{"formula": "Th2O2SeS", "sg": "P4mm", "xc": "SevenNet-0 (machine-learned potential)", "mixing energy relative to ThOSe and ThOS in the P4/nmm structure [meV per atom]": 4.196}
{"formula": "Th4O4Se3S", "sg": "I4mm", "xc": "DFT-LDA", "remark": "doubtful: it includes the strain energy of another functional's geometry", "mixing energy relative to ThOSe and ThOS in the P4/nmm structure [meV per atom]": 7.755}